Calculated properties

With HSE, we obtain for V_O with added S near the a-Al2O3/a-In3GaZn2O8 interface (0.4 Å deep in a-In3GaZn2O8, measured from interface 1) (remark: one site in one model) a net spin moment (charge state 0) of 0.00 μB, a length of the S atom's shortest bond, to Ga (charge state 0) of 2.243 Å and an intrinsic atomic orbital (IAO) charge of the S atom (charge state 0) of -0.60 e.

With HSE, we obtain for a Si vacancy near the interface of SiO2 on the (0001) and (000-1) faces of 4H-SiC (in 4H-SiC at a depth of 6.4 Å from its C-face (000-1) interface with SiO2 (no. 2), 4 C in the site's first shell) (remark: one site in one model; the defect moves or rebonds away from this site; a broken-symmetry spin state) a net spin moment (charge state 0) of 0.00 μB, a shortest distance across the vacancy, C-C (charge state 0) of 1.55 Å and a largest Hirshfeld spin of one atom, on C (charge state 0) of 0.46 μB.

Calculations on a Si dangling bond (backed by three Si, a model of the Pb1 centre) with added F near the interface of N-containing SiO2 on Si(001) (Si side of interface 2, d = 0.6 Å) with HSE (remark: one site in one model) yield a net spin moment (charge state 0) of 0.00 μB, a length of the F atom's shortest bond, to Si (charge state 0) of 1.61 Å and an intrinsic atomic orbital (IAO) charge of the F atom (charge state 0) of -0.54 e.

Calculations on V_O with 2 added H near the a-Al2O3/a-InGaZnO4 interface (0.6 Å deep in a-Al2O3, measured from interface 1) with HSE (remark: one site in one model; the passivant doesn't stay bonded at the defect) yield a net spin moment (charge state +4) of 0.00 μB.

Calculations on interstitial H near the a-HfO2/a-InGaZnO4 interface (site in a-InGaZnO4 at 1.9 Å from interface no. 1, coordinated by 1 O in the +1 state and by 1 O in the -1 state) with HSE (remark: one site in one model; the H stays a proton, with its electrons on the stack's own atoms; a charge may be bound only by the small cell) yield a net spin moment (charge state 0) of 1 μB, a length of the H atom's shortest bond, to O (charge state 0) of 1.008 Å, an intrinsic atomic orbital (IAO) charge of the H atom (charge state 0) of 0.36 e and a largest Hirshfeld spin of one atom, on In (charge state 0) of 0.25 μB.

With HSE, we obtain for model 2 of the a-SiO2/a-InGaZnO4 interface with a nearby O vacancy and added N (0.5 Å deep in a-SiO2, measured from interface 2) (remark: one site in one model) a net spin moment (charge state +3) of 2 μB, a length of the N atom's shortest bond, to O (charge state +3) of 1.219 Å, an intrinsic atomic orbital (IAO) charge of the N atom (charge state +3) of -0.15 e and a largest Hirshfeld spin of one atom, on N (charge state +3) of 1.03 μB.

With HSE, we obtain for V_O with 2 added H near the a-Al2O3/a-SiO2 interface (2.1 Å deep in a-Al2O3, measured from interface 1) (remark: one site in one model) a net spin moment (charge state 0) of 0.00 μB.

With HSE, we obtain for V_O defect in the interface region of Al2O3 on Ge(001) (3.4 Å inside the a-Al2O3 layer, measured from interface 2 at the lower Ge (001) face, site with 3 Al neighbours) (remark: one site in one model) a net spin moment (charge state +1) of 1 μB, a shortest distance across the vacancy, Al-Al (charge state +1) of 3.68 Å and a largest Hirshfeld spin of one atom, on Al (charge state +1) of 0.43 μB.